{"compound": "gas-phase reaction ZnH(vinyl) → ZnH2 + C2H2", "method": "transition-state theory on CCSD(T)//PBE0-D3(BJ)", "remark": "not checked against measurements", "log10[k∞(200 °C)/s⁻¹]": -12.2, "log10[k∞(300 °C)/s⁻¹]": -7.7, "log10[k∞(400 °C)/s⁻¹]": -4.6}
{"compound": "gas-phase reaction Hf(OEt)4 → HfH(OEt)3 + MeCHO", "method": "transition-state theory on CCSD(T)//ωB97M-V", "remark": "not checked against measurements; the saddle lies below the separated products", "log10[k∞(200 °C)/s⁻¹]": -11.5, "log10[k∞(300 °C)/s⁻¹]": -7.3, "log10[k∞(400 °C)/s⁻¹]": -4.3}
{"compound": "gas-phase reaction Al(OEt)3 → AlH(OEt)2 + MeCHO", "method": "transition-state theory on CCSD(T)//PBE0-D3(BJ)", "remark": "not checked against measurements; the saddle lies below the separated products", "log10[k∞(200 °C)/s⁻¹]": -5.7, "log10[k∞(300 °C)/s⁻¹]": -2.3, "log10[k∞(400 °C)/s⁻¹]": 0.1}
{"compound": "gas-phase reaction SiF3(NEtMe) → SiF3(NHMe) + C2H4", "method": "transition-state theory on CCSD(T)//PBE0-D3(BJ)", "remark": "not checked against measurements", "log10[k∞(200 °C)/s⁻¹]": -21.4, "log10[k∞(300 °C)/s⁻¹]": -15.3, "log10[k∞(400 °C)/s⁻¹]": -10.9}
{"compound": "gas-phase reaction ZnMe(NiPr2) → ZnHMe + iPrN=CMe2", "method": "transition-state theory on ωB97M-V//PBE0-D3(BJ)", "remark": "not checked against measurements", "log10[k∞(200 °C)/s⁻¹]": -5.5, "log10[k∞(300 °C)/s⁻¹]": -2.2, "log10[k∞(400 °C)/s⁻¹]": 0.1}
{"compound": "gas-phase reaction BiH2(NEt2) → BiH3 + EtN=CHMe", "method": "transition-state theory on r²SCAN-D4//PBE0-D3(BJ)", "remark": "not checked against measurements", "log10[k∞(200 °C)/s⁻¹]": -11.8, "log10[k∞(300 °C)/s⁻¹]": -7.4, "log10[k∞(400 °C)/s⁻¹]": -4.2}
{"compound": "gas-phase reaction PH2(OEt) → PH2(OH) + C2H4", "method": "transition-state theory on CCSD(T)//PBE0-D3(BJ)", "remark": "not checked against measurements", "log10[k∞(200 °C)/s⁻¹]": -15.9, "log10[k∞(300 °C)/s⁻¹]": -10.7, "log10[k∞(400 °C)/s⁻¹]": -7.0}
{"compound": "gas-phase reaction Si(NHiPr)(NMe2)3 → SiH(NMe2)3 + HN=CMe2", "method": "transition-state theory on ωB97M(2)//PBE0-D3(BJ)", "remark": "not checked against measurements", "log10[k∞(200 °C)/s⁻¹]": -21.5, "log10[k∞(300 °C)/s⁻¹]": -15.5, "log10[k∞(400 °C)/s⁻¹]": -11.3}
{"compound": "the gas-phase reaction ZnEt2 → ZnHEt + C2H4", "method": "transition-state theory on ωB97M-V//PBE0-D3(BJ)", "remark": "not checked against measurements", "log10[k∞(200 °C)/s⁻¹]": -8.6, "log10[k∞(300 °C)/s⁻¹]": -4.9, "log10[k∞(400 °C)/s⁻¹]": -2.2}
{"compound": "gas-phase reaction BH2(NEt2) → BH2(NHEt) + C2H4", "method": "transition-state theory on ωB97M-V//PBE0-D3(BJ)", "remark": "not checked against measurements", "log10[k∞(200 °C)/s⁻¹]": -26.0, "log10[k∞(300 °C)/s⁻¹]": -19.0, "log10[k∞(400 °C)/s⁻¹]": -14.0}
{"compound": "gas-phase reaction BH2(NHtBu) → BH + tBuNH2", "method": "transition-state theory on CCSD(T)//PBE0-D3(BJ)", "remark": "not checked against measurements; the saddle lies below the separated products", "log10[k∞(200 °C)/s⁻¹]": -35.0, "log10[k∞(300 °C)/s⁻¹]": -25.9, "log10[k∞(400 °C)/s⁻¹]": -20.0}
{"compound": "gas-phase reaction ZnH(OtBu) → Zn + tBuOH", "method": "transition-state theory on ωB97M-V//PBE0-D3(BJ)", "remark": "not checked against measurements", "log10[k∞(200 °C)/s⁻¹]": -16.2, "log10[k∞(300 °C)/s⁻¹]": -10.9, "log10[k∞(400 °C)/s⁻¹]": -7.2}
{"compound": "the gas-phase reaction Al(tBu)3 → AlH(tBu)2 + Me2C=CH2", "method": "transition-state theory on ωB97M-V//PBE0-D3(BJ)", "remark": "not checked against measurements", "log10[k∞(200 °C)/s⁻¹]": -1.1, "log10[k∞(300 °C)/s⁻¹]": 1.4, "log10[k∞(400 °C)/s⁻¹]": 3.2}
{"compound": "gas-phase reaction TaCl4(NiPr2) → TaHCl4 + iPrN=CMe2", "method": "transition-state theory on PBE0-D3(BJ)", "remark": "not checked against measurements; the saddle lies below the separated products", "log10[k∞(200 °C)/s⁻¹]": -7.8, "log10[k∞(300 °C)/s⁻¹]": -4.1, "log10[k∞(400 °C)/s⁻¹]": -1.5}
{"compound": "gas-phase reaction Ti(tBu)(NMe2)3 → TiH(NMe2)3 + Me2C=CH2", "method": "transition-state theory on PBE0-D3(BJ)", "remark": "not checked against measurements", "log10[k∞(200 °C)/s⁻¹]": -3.9, "log10[k∞(300 °C)/s⁻¹]": -0.9, "log10[k∞(400 °C)/s⁻¹]": 1.2}
{"compound": "the gas-phase reaction In(NEtMe) → InH + MeN=CHMe", "method": "transition-state theory on CCSD(T)//PBE0-D3(BJ)", "remark": "not checked against measurements; the saddle lies below the separated products", "log10[k∞(200 °C)/s⁻¹]": 0.0, "log10[k∞(300 °C)/s⁻¹]": 2.4, "log10[k∞(400 °C)/s⁻¹]": 4.1}